When Be/O co-substituted wurtzite Al0.67Sc0.33N (8.33% of cation sites Be, 8.33% of anion sites O) (cell and ions relaxed to zero stress, one Al28Sc16Be4N44O4 SQS cell, single ferroelectric domain) is calculated with r2SCAN+rVV10 (remark: this method missed its lab check; functionals disagree widely), the piezoelectric constant d33,f of a clamped film (along c) is 13.19 pm/V.
We ran r2SCAN + harmonic transition-state theory on an O vacancy near the interface of amorphous Al2O3 on amorphous InGa3Zn2O8 (5.1 Å into the amorphous Al2O3 from interface 2, total charge +2, reaction: H in the O vacancy + H on a nearby anion → the vacancy + H2) (remark: one path at one site in one model; the reactants have a lower arrangement; only H's modes are counted; no tunnelling; not checked against measurements) and found that its kinetic isotope effect on the forward rate, hydrogen over deuterium (at 125 °C) is 3.0 and its kinetic isotope effect on the forward rate, hydrogen over deuterium (at 400 °C) is 2.1.
When HCl on bare alpha-Al2O3(0001) (coverage 0.73 per nm², reacted: split into Cl (on Al) and H (on O), 1 Cl-H bond opened) is calculated with r2SCAN+rVV10 (remark: not checked against measurements), the reactive adsorption energy from the gas (negative if exothermic) is -2.25 eV.
When decomposition of surface-bound CH2C to surface CH2 and a C adatom on Si-terminated tetragonal WSi2(112) is calculated with optB88-vdW//rev-vdW-DF2 (remark: the same calculation in rev-vdW-DF2 missed its lab check; the surface itself rearranges; the saddle has no imaginary mode on a rigid slab; the saddle is mainly another motion than the bond's breaking), the activation barrier from the adsorbed reactant is 1.16 eV.
We ran scalar-relativistic r2SCAN on the Fe–Co pair (neutral atoms, isolated) (lowest state found, V(r)/(Z_1Z_2e²/4πε_0r)) (remark: not checked against measurements; r2SCAN's free Co atom has a configuration that isn't the lowest in CCSD(T)) and found that its screening function (0.8 Å apart) is 0.0141, its screening function (0.9 Å apart) is 0.00919, its screening function (1 Å apart) is 0.00583, its screening function (1.1 Å apart) is 0.00364, its screening function (1.2 Å apart) is 0.00228 and its screening function (1.3 Å apart) is 0.00140.
When the reaction MoO2Cl2 → MoO2Cl* + Cl* at a full inhibitor layer of butylphosphonic acid (bound by BuPO3H2 + OH* → PC4H10O3* + H2O; 3.3 per nm²), less one molecule per cell, on a-HfO2 with an OH site density of 6.7 sites/nm² (in-plane cell area 1.19 nm², pressure of the gas 10 Pa) is calculated with transition-state theory on r2SCAN+rVV10 (remark: not checked against measurements; one patch of a glass that a learned potential made; with estimated vibrations), the log10 of the prefactor of the reaction from the adsorbed state in s⁻¹ (400 °C) is 13.4 and the log10 of the rate constant of the reaction from the adsorbed state in s⁻¹ (400 °C) is 10.6.
We ran r2SCAN+rVV10 on a surface Si atom (bonded to 3 N, and to O of the adsorbate; 1.2 Å below the adsorbate-free surface's top heavy atom) beside reacted Hf(OMe)4 (turned into C4H12FHfO4 (with F from the slab, on Si)) on β-Si3N4(0001) with 6.0 F and 6.0 NH per nm² (adsorbate coverage of 0.67 per nm²) (remark: other products may be lower) and found that its shortest bond length Si-N is 1.70 Å, its longest bond length Si-N is 1.73 Å and its bond length Si-O (to the adsorbate) is 1.67 Å.
When the gas-phase reaction Li(OiPr) → Li(OH) + propene is calculated with transition-state theory on ωB97M(2)//PBE0-D3(BJ) (remark: not checked against measurements), the log10 of the high-pressure rate constant in s⁻¹ (200 °C) is -14.0, the log10 of the high-pressure rate constant in s⁻¹ (300 °C) is -9.2 and the log10 of the high-pressure rate constant in s⁻¹ (400 °C) is -5.8.